First-principles data

crystal	space group	case	theory	calculated energy band gap [eV]
monoclinic KSeO2F	P2_1/m, monoclinic	-0.8% uniaxial strain along [100]	GW (G₀W₀@r2SCAN)	7.09
tetragonal Ba2HFCl2	P-4m2, tetragonal	on the lattice of Sr2HFCl2	HSE12	5.05